Computed values

Task: estimate the GGA-PBEsol result for the band of the skeletal bend at N bonded to two C and Hf (mixed with the motion of the slab's own bonds; skeletal bend at Hf bonded to three N and two Si; 2 modes per cell) at the reacting site after the step Hf(NEtMe)4 → Hf(NEtMe)3* + NEtMe* on Si(100)-p(2×2) (clean, buckled dimers) (cell area 1.2 nm²) (remark: the product may have lower forms).
Answer: intensity-weighted average harmonic wavenumber 394 cm-1

Task: estimate the HSE06 at r2SCAN's lattice result for the (Ga_Si + C_Si) complex in alpha-quartz O2Si (P3_221) (charge 0, C1 symmetry, local vibrational mode: the 2nd highest of 2) (remark: its lab check passed, but had no case like this).
Answer: harmonic vibrational frequency 1441 cm-1

Task: estimate the HSE06 at r2SCAN's lattice result for the (N_i + Zr_Hf) complex in monoclinic HfO2 (P2_1/c) (charge +2, C1 symmetry, local vibrational mode: the 2nd highest of 2, an asymmetric O-N-O stretch) (remark: its lab check passed, but had no case like this).
Answer: harmonic vibrational frequency 1031 cm-1

Task: estimate the rev-vdW-DF2 result for the band of the scissor of NH2 bonded to two Si (one mode per cell) at the reacting site after the step N-MoF5* + N2H4 → N-MoF4(NHNH2)* + HF (earlier: MoF6 binds at N-H and loses F as HF; one surface proton had also moved) on β-Si3N4(0001) with 6.0 NH2/nm² and 6.0 NH/nm² (cell area 1.5 nm²) (remark: such values missed their lab check in r2SCAN+rVV10; the product may have lower forms).
Answer: harmonic frequency 1537 cm-1